ScGaS2 (P63/mmc)
functional: r2SCAN + spin-orbit coupling
magnitude of the valence-band spin splitting: 0.00 meV
k-linear spin-splitting coefficient of the valence band: 0.00 eV Å
CB spin splitting: 0.00 meV
spin-splitting parameter α of the conduction band: 0.00 eV Å

monoclinic C₆H₂Cl₃OTl (C2/c)
functional: r2SCAN + spin-orbit coupling
magnitude of the valence-band spin splitting: 0.00 meV
k-linear spin-splitting coefficient of the valence band: 0.00 eV Å
CB spin splitting: 0.00 meV
spin-splitting parameter α of the conduction band: 0.00 eV Å

orthorhombic CsTlTiO₃ (Cmcm)
functional: r2SCAN + spin-orbit coupling
magnitude of the valence-band spin splitting: 0.00 meV
k-linear spin-splitting coefficient of the valence band: 0.00 eV Å
CB spin splitting: 0.00 meV
spin-splitting parameter α of the conduction band: 0.00 eV Å

monoclinic Ag₂Mg(SeO₃)₂ (C2/m)
functional: r2SCAN + spin-orbit coupling
magnitude of the valence-band spin splitting: 0.00 meV
k-linear spin-splitting coefficient of the valence band: 0.00 eV Å
CB spin splitting: 0.00 meV
spin-splitting parameter α of the conduction band: 0.00 eV Å